Calculated properties

ScYCS (P63mc, hexagonal)
functional: DFT-r2SCAN
electron density of states mass: 1.0 m_e
effective density of conduction states at 300 K: 2.5e+19 per cm³
distance to the next conduction band: 0.46 eV
hole mass: 0.46 m_e
hole density of states mass: 0.70 m_e
effective density of valence states at 300 K: 1.5e+19 per cm³

AgGaOS (P21/c)
functional: DFT-r2SCAN
electron density of states mass: 0.33 m_e
effective density of conduction states at 300 K: 4.7e+18 per cm³
distance to the next conduction band: 0.48 eV
hole mass: 1.5 m_e
hole density of states mass: 6.0 m_e
effective density of valence states at 300 K: 3.7e+20 per cm³

KCmS2 (R-3m, rhombohedral)
functional: r²SCAN+rVV10
electron density of states mass: 1.2 m_e
effective density of conduction states at 300 K: 3.3e+19 per cm³
distance to the next conduction band of its spin: 0.05 eV
hole mass: 0.86 m_e
hole density of states mass: 1.4 m_e
effective density of valence states at 300 K: 4.1e+19 per cm³

Ba2SiO2S2 (P21/m, monoclinic)
functional: DFT-r2SCAN
electron density of states mass: 0.80 m_e
effective density of conduction states at 300 K: 1.8e+19 per cm³
distance to the next conduction band: 0.74 eV
hole mass: 1.5 m_e
hole density of states mass: 3.1 m_e
effective density of valence states at 300 K: 1.4e+20 per cm³

Am2Cs5S4ICl8 (Immm, orthorhombic)
functional: r²SCAN+rVV10
electron density of states mass: 11 m_e
effective density of conduction states at 300 K: 8.7e+20 per cm³
distance to the next conduction band of its spin: 0.04 eV
hole mass: 27 m_e
hole density of states mass: 15 m_e
effective density of valence states at 300 K: 1.4e+21 per cm³

Cs2RbSb2Cl9 (P-3m1)
functional: r²SCAN+rVV10
electron density of states mass: 2.5 m_e
effective density of conduction states at 300 K: 9.7e+19 per cm³
distance to the next conduction band: 0.00 eV
hole mass: 0.98 m_e
hole density of states mass: 1.2 m_e
effective density of valence states at 300 K: 3.5e+19 per cm³

Tl3LaO6 (P21/m)
functional: DFT-r2SCAN
electron density of states mass: 0.19 m_e
effective density of conduction states at 300 K: 2.1e+18 per cm³
distance to the next conduction band: 2.36 eV
hole mass: 1.8 m_e
hole density of states mass: 5.3 m_e
effective density of valence states at 300 K: 3.1e+20 per cm³

silica (C2221, orthorhombic)
functional: DFT-r2SCAN
electron density of states mass: 0.55 m_e
effective density of conduction states at 300 K: 1e+19 per cm³
distance to the next conduction band: 2.05 eV
hole mass: 2.8 m_e
hole density of states mass: 6.8 m_e
effective density of valence states at 300 K: 4.5e+20 per cm³